Computed values

Formula, Symmetry, Functional, Result
FeCuSb6, No. 12, r2SCAN meta-GGA, shortest Fe–Sb distance 2.52 Å; shortest Cu–Sb distance 2.62 Å
W3MoTe2Se4S2, No. 156, r2SCAN+rVV10, shortest W–S distance 2.44 Å; shortest Mo–Se distance 2.53 Å; shortest W–Se distance 2.53 Å; shortest W–Te distance 2.69 Å
La2MnZnC, No. 123, r2SCAN meta-GGA, shortest Mn–C distance 1.96 Å; shortest La–C distance 2.67 Å; shortest La–Zn distance 3.31 Å
Sc2TiPd3, No. 65, r2SCAN meta-GGA, shortest Ti–Pd distance 2.62 Å; shortest Sc–Pd distance 2.80 Å
NbW4Cr, No. 123, r2SCAN meta-GGA, shortest W–Cr distance 2.67 Å; nearest-neighbour W–W distance 2.72 Å; shortest Nb–W distance 2.77 Å
La2AuZn3, No. 69, r2SCAN meta-GGA, nearest-neighbour Zn–Zn distance 2.60 Å; shortest Au–Zn distance 2.70 Å; shortest La–Zn distance 3.23 Å; shortest La–Au distance 3.24 Å
SmYS2Br2, No. 25, r2SCAN+rVV10, shortest Y–S distance 2.74 Å; shortest Sm–S distance 2.75 Å; shortest Y–Br distance 2.82 Å; shortest Sm–Br distance 2.86 Å
CsNaSi2O5, No. 33, r2SCAN meta-GGA, shortest Si–O distance 1.57 Å; shortest Na–O distance 2.24 Å; shortest Cs–O distance 3.02 Å
YMnRh2, No. 225, r2SCAN meta-GGA, shortest Mn–Rh distance 2.80 Å; shortest Y–Rh distance 2.80 Å
V6CrPt, No. 38, r2SCAN meta-GGA, shortest V–Cr distance 2.50 Å; nearest-neighbour V–V distance 2.53 Å; shortest V–Pt distance 2.62 Å
TiCrAs2, No. 164, r2SCAN meta-GGA, shortest Cr–As distance 2.54 Å; shortest Ti–As distance 2.61 Å
Rh7Ir3, No. 12, r2SCAN meta-GGA, shortest Rh–Ir distance 2.67 Å; nearest-neighbour Rh–Rh distance 2.69 Å
Mo4Fe3, No. 191, r2SCAN meta-GGA, nearest-neighbour Mo–Mo distance 2.35 Å; nearest-neighbour Fe–Fe distance 2.39 Å
CaAuGaAl, No. 38, r2SCAN meta-GGA, shortest Au–Al distance 2.62 Å; nearest-neighbour Ga–Ga distance 2.68 Å; shortest Ca–Au distance 2.94 Å
Na2Pb(CO3)2, No. 148, r2SCAN meta-GGA, shortest C–O distance 1.29 Å; shortest Na–O distance 2.32 Å; shortest Pb–O distance 2.54 Å
Na2FeF6, No. 139, r2SCAN+U, shortest Fe–F distance 1.75 Å; shortest Na–F distance 2.66 Å